Calculated properties

Compound & Space group & System & Theory & Remark & Result & experiment \\
\hline
VNaCs2I6 & #164 & - & DFT (LDA) & - & volume 37.4 Å³/atom & - \\
Al2GaN3 & #156 & - & DFT-PBEsol & without LO-TO splitting & highest zone-center phonon frequency 773 cm-1 & - \\
cubic perovskite BaNbO3 & Pm-3m & +0.5% biaxial strain in the (111) plane & rSCAN & - & density of states within about 0.2 eV of the Fermi level 0.255 states/eV per atom & - \\
PdNiGe2 & #11 & - & PET-OMat-S (machine-learned potential) & - & lowest optical phonon at the zone centre (negative if imaginary) 90.59 cm⁻¹ & - \\
FeBa2H6 & #225 & - & DFT-PBEsol & - & extinction coefficient at 193 nm 1.297; birefringence (extraordinary less ordinary index) 0.000 & - \\
CuVTe2 & #11 & parallel spins & DFT (r2SCAN) & - & calculated band gap 0.00 eV & - \\
Ga5OsU & #123 & +3% (100) biaxial strain & DFT-PBEsol & - & lattice constant c 6.808 Å; density 10.02 g/cm³; mean distance to the nearest neighbour 2.668 Å; shortest distance from Ga to its first shell of neighbours 2.524 Å; longest distance from Ga to its first shell of neighbours 3.078 Å; strain normal to the (100) plane -1.822 % & unstrained Ga5OsU (HoGa5Co type, P4/mmm): a = 4.318, c = 6.813 Å \\
V2HfTe4 & #12 & - & DFT-PBEsol & not the ground state & density of states within about 0.2 eV of the Fermi level 0.739 states/eV per atom; spin polarisation near the Fermi level 55.59 %; largest spin moment on one atom 1.921 μB & - \\